compound & space group & system & functional & result \\
\hline
BaPt₃Ge & I4mm & keeping the BaAu₃Ge lattice & r²SCAN & avg. NN distance r_NN 2.713 Å; first-shell ⟨d⟩ at the Pt site 2.771 Å \\
barium hexafluoronickelate(IV) & R3̄m & biaxially strained by +4.5% in the (0001) plane, cell otherwise fixed & HSE06 & avg. NN distance r_NN 1.911 Å; minimum distance from Ba to its nearest neighbors 2.828 Å; distance from Ba to its farthest first-shell neighbor 3.017 Å \\
Cu₂MnSbS₄ & Fmm2 & 120° spin spiral & PBEsol & avg. NN distance r_NN 2.315 Å \\
Fe₁₄CoPb & Cmmm & keeping the Fe₁₄CoGa lattice & PBEsol & avg. NN distance r_NN 2.382 Å; mean Pb-site bond distance (CN = 14) 2.633 Å \\
Pb₂CaNP & P4/mmm & keeping the Pb₂CaNAs lattice & r²SCAN & avg. NN distance r_NN 2.630 Å; mean P-site bond distance (CN = 12) 3.466 Å \\
GeInGaTe4 & - & sheet & r²SCAN & avg. NN distance r_NN 2.851 Å; height difference Δz between the highest and lowest atoms 10.23 Å; lattice constant a 4.158 Å; mean In-site bond distance (CN = 6) 2.999 Å \\
nickel orthosilicate & Fd3̄m & biaxially strained by +3% in the (001) plane, cell otherwise fixed & r²SCAN & avg. NN distance r_NN 1.791 Å; minimum distance from Ni to its nearest neighbors 2.070 Å; distance from Ni to its farthest first-shell neighbor 2.128 Å \\
NbSn₂S₅Se & P3m1 & uniaxial ε_[112̄0] = -2.25%, ε_⊥ = 0 & r²SCAN+rVV10 & avg. NN distance r_NN 2.535 Å; minimum distance from S to its nearest neighbors 2.495 Å; distance from S to its farthest first-shell neighbor 2.559 Å \\
Bi₃SbTe₆ & R3m & keeping the Bi₃AsTe₆ lattice & r²SCAN+rVV10 & avg. NN distance r_NN 3.065 Å; mean Sb-site bond distance (CN = 6) 3.079 Å \\
InAl7As7P & Cm & +3% biaxial strain in the (100) plane, other dimensions held & r²SCAN & avg. NN distance r_NN 2.484 Å; minimum distance from P to its nearest neighbors 2.442 Å; distance from P to its farthest first-shell neighbor 2.584 Å \\
TiSn₂Se₆ & R3̄ & keeping the TiSn₂S₆ lattice & r²SCAN+D3(BJ) & avg. NN distance r_NN 2.570 Å; mean Se-site bond distance (CN = 3) 2.616 Å \\
CdI2-type nickel dioxide & - & +2.25% shear deformation between [112̄0] and [11̄00] & HSE06+D3 & avg. NN distance r_NN 1.840 Å; minimum distance from Ni to its nearest neighbors 1.840 Å; distance from Ni to its farthest first-shell neighbor 1.853 Å \\
Rh₅Co & P4/mmm & uniaxial ε_[001] = -3%, ε_⊥ = 0 & PBEsol & avg. NN distance r_NN 2.573 Å; minimum distance from Co to its nearest neighbors 2.512 Å; distance from Co to its farthest first-shell neighbor 2.660 Å \\
Ti3SbTe6 & R-3 & on the lattice of Ti3VTe6 & r²SCAN & avg. NN distance r_NN 2.756 Å; mean Sb-site bond distance (CN = 6) 3.007 Å \\
TiAlO3 & Pnma & +3% uniaxial strain along [010], other dimensions held & r²SCAN & avg. NN distance r_NN 1.927 Å; minimum distance from Ti to its nearest neighbors 2.046 Å; distance from Ti to its farthest first-shell neighbor 2.263 Å \\
Mg₅Ni₃O₈ & R3̄m & uud state & PBEsol & avg. NN distance r_NN 2.084 Å \\
In₂Ga₃N₅ & R3m & uniaxial ε_[112̄0] = +1%, ε_⊥ = 0 & r²SCAN & avg. NN distance r_NN 1.999 Å; minimum distance from In to its nearest neighbors 2.104 Å; distance from In to its farthest first-shell neighbor 2.180 Å \\
Nb4Mn3Fe & Pmmm & +1.6% biaxial strain in the (010) plane, other dimensions held & PBEsol & avg. NN distance r_NN 2.636 Å; minimum distance from Mn to its nearest neighbors 2.636 Å; distance from Mn to its farthest first-shell neighbor 2.667 Å \\
Sc₃BiO & Pm3̄m & keeping the Sc₃InO lattice & r²SCAN & avg. NN distance r_NN 2.406 Å; mean Bi-site bond distance (CN = 12) 3.142 Å \\
LaAu₂GaO₄ & C2/m & keeping the LaAu₂AlO₄ lattice & HSE06 & avg. NN distance r_NN 2.011 Å; mean Ga-site bond distance (CN = 6) 2.040 Å \\
CoNi₃Cu₂ & P3m1 & uniaxial ε_[112̄0] = +2.4%, ε_⊥ = 0 & PBEsol & avg. NN distance r_NN 2.454 Å; minimum distance from Co to its nearest neighbors 2.433 Å; distance from Co to its farthest first-shell neighbor 2.525 Å \\
FeCo₄Si & C2/m & keeping the FeCo₄Ga lattice & PBEsol & avg. NN distance r_NN 2.378 Å; mean Si-site bond distance (CN = 14) 2.570 Å \\
PdCu & Pmmn & keeping the PdAg lattice & r²SCAN & avg. NN distance r_NN 2.719 Å; mean Cu-site bond distance (CN = 12) 2.813 Å \\
FeCoZn & P6₃/mmc & keeping the FeCoSi lattice & r²SCAN & avg. NN distance r_NN 2.341 Å; mean Zn-site bond distance (CN = 11) 2.483 Å \\
GeSn₃S₆Te₂ & P3m1 & +2.25% shear deformation between [112̄0] and [11̄00] & r²SCAN+D3(BJ) & avg. NN distance r_NN 2.592 Å; minimum distance from Ge to its nearest neighbors 2.462 Å; distance from Ge to its farthest first-shell neighbor 2.540 Å \\
bismuth niobate & Cmc2₁ & uniaxial ε_[010] = +2%, ε_⊥ = 0 & r²SCAN & avg. NN distance r_NN 2.020 Å; minimum distance from Nb to its nearest neighbors 1.850 Å; distance from Nb to its farthest first-shell neighbor 2.211 Å \\
RuCo2GeSi2 & Amm2 & +2% uniaxial strain along [001], other dimensions held & PBEsol & avg. NN distance r_NN 2.462 Å; minimum distance from Si to its nearest neighbors 2.435 Å; distance from Si to its farthest first-shell neighbor 2.906 Å \\
Au₄CuAg₄ & I4̄2m & keeping the Au₄CuIn₄ lattice & PBEsol & avg. NN distance r_NN 2.606 Å; mean Ag-site bond distance (CN = 7) 2.932 Å \\
cubic niobium carbide & - & +3.38% shear deformation between [110] and [001] & r²SCAN & avg. NN distance r_NN 2.241 Å; minimum distance from C to its nearest neighbors 2.241 Å; distance from C to its farthest first-shell neighbor 2.241 Å \\
In₄Sn₃PbTe₄ & Pm & keeping the In₄PbGe₃Te₄ lattice & r²SCAN+D3(BJ) & avg. NN distance r_NN 2.762 Å; mean Sn-site bond distance (CN = 4) 2.728 Å \\
Sc₂Ru₆B & Fm3̄m & - & r²SCAN & avg. NN distance r_NN 2.269 Å; lattice constant a 7.997 Å; first-shell ⟨d⟩ at the Ru site 2.108 Å \\
PoSe₂ & R3̄m & uniaxial ε_[11̄00] = +3%, ε_⊥ = 0 & r²SCAN+rVV10 & avg. NN distance r_NN 2.895 Å; minimum distance from Se to its nearest neighbors 2.895 Å; distance from Se to its farthest first-shell neighbor 2.909 Å \\